First-principles data

1. Zr2PdZn3 (Fmmm): r²SCAN electrons per atom (filled shells, Zr 4d) 3.5, band centre from the Fermi level (filled shells, Zr 4d) -2.07 eV, electrons per atom (filled shells, Pd 4d) 9.3, band centre from the Fermi level (filled shells, Pd 4d) -3.52 eV, electrons per atom (filled shells, Zn 3d) 9.9, band centre from the Fermi level (filled shells, Zn 3d) -7.49 eV
2. Mn3Ru4Al (Pmmm): r²SCAN nearest neighbours (Mn–Ru) 2.56 Å, nearest neighbours (Ru–Al) 2.59 Å